Computed values

ZnBeSiO4 (#82); HSE06; calculated band gap: 6.0 eV
CdBe3Te4 (I-42m); HSE06; calculated band gap: 2.8 eV